Compound  Space group  System  Functional  Density of states within about 0.4 eV of the Fermi level [states/eV per atom]
hafnium titanium selenide (Hf3TiSe8)  P-3m1  substitutional bromine impurity at the selenium site (BrSe) (site 3 of 4), 1/24 substitution  rVV10  0.284
Nb4W5Mo  P4/mmm  Ta substituting for Nb (site 1 of 2), 6.25% Ta  DFT (PBEsol)  0.550